Calculated properties

Calculations on a two-dimensional (2D) nanosheet of hexagonal boron nitride in No. 187 (layer count 2) with rev-vdW-DF2 yield a mean distance to the nearest neighbour of 1.450 Å, a height between the outermost atoms of 3.301 Å and a mean spacing of the layers of 3.300 Å.

Calculations on the (001) surface plane of Ruddlesden-Popper Ba2O4Ru (13.6 Å thick film) with GGA-PBE yield a mean distance to the nearest neighbour of 2.240 Å, a distance between the film's outermost nuclei of 10.90 Å and a shortest distance between two atoms of 2.008 Å.

Calculations on the (010) surface plane of monoclinic AlCu3 in No. 11 (6.7 Å thick film) with GGA-PBEsol yield a mean distance to the nearest neighbour of 2.446 Å, a distance between the film's outermost nuclei of 5.604 Å and a shortest distance between two atoms of 2.408 Å.

With PBE+D3(BJ), we obtain for a two-dimensional (2D) nanosheet of rhombohedral BiSbTe3 in No. 160 (1 layer thick) a mean distance to the nearest neighbour of 3.046 Å, a height between the outermost atoms of 7.491 Å and a lattice constant a of 4.281 Å.

With GGA-PBE, we obtain for the (010) surface plane of orthorhombic Ge2NbSi2W in No. 38 (4.7 Å thick film) a mean distance to the nearest neighbour of 2.587 Å, a distance between the film's outermost nuclei of 3.178 Å and a shortest distance between two atoms of 2.527 Å.

With GGA-PBEsol, we obtain for the (10-10) surface plane of merenskyite (palladium ditelluride) (7.0 Å thick film) a mean distance to the nearest neighbour of 2.628 Å, a distance between the film's outermost nuclei of 5.427 Å and a shortest distance between two atoms of 2.624 Å.

Calculations on the (111) surface plane of cubic Ir3Mo in No. 221 (11.1 Å thick film) with GGA-PBEsol yield a mean distance to the nearest neighbour of 2.651 Å, a distance between the film's outermost nuclei of 8.792 Å and a shortest distance between two atoms of 2.579 Å.

Calculations on the (10-10) surface plane of wurtzite cadmium(II) oxide (12.6 Å thick film) with GGA-PBEsol yield a mean distance to the nearest neighbour of 2.137 Å, a distance between the film's outermost nuclei of 10.51 Å and a shortest distance between two atoms of 2.077 Å.

Calculations on the (110) surface plane of cubic niobium iron antimonide in No. 216 (12.6 Å thick film) with r2SCAN meta-GGA (remark: doubtful) yield a mean distance to the nearest neighbour of 2.471 Å, a distance between the film's outermost nuclei of 10.85 Å and a shortest distance between two atoms of 2.340 Å.

With GGA-PBEsol, we obtain for the (110) surface plane of rock-salt tin arsenide (12.1 Å thick film) a mean distance to the nearest neighbour of 2.750 Å, a distance between the film's outermost nuclei of 10.08 Å and a shortest distance between two atoms of 2.731 Å.

With r2SCAN meta-GGA, we obtain for the (100) surface plane of tetragonal thallium indium ditelluride in No. 140 (12.6 Å thick film) a mean distance to the nearest neighbour of 3.011 Å, a distance between the film's outermost nuclei of 11.71 Å and a shortest distance between two atoms of 2.805 Å.

Calculations on the (111) surface of NiSi2 in Fm-3m (9.3 Å film) with GGA-PBEsol yield a mean distance to the nearest neighbour of 2.305 Å, a distance between the film's outermost nuclei of 7.534 Å and a shortest distance between two atoms of 2.293 Å.